r2SCAN+rVV10 run on tetragonal As2O5 finished: E_f = -1.26 eV per atom; vs experiment: As2O5 (P212121): formation enthalpy -924.9 kJ/mol
r2SCAN+rVV10 run on GaMoTe2Se [R3m] finished: E_f = -0.43 eV per atom
DFT-r2SCAN run on HoO3Rb3 [C2/m, No. 12] finished: E_f = -2.11 eV per atom
DFT-r2SCAN run on HfN2Ta [P6_3/mmc, No. 194] finished: E_f = -1.47 eV per atom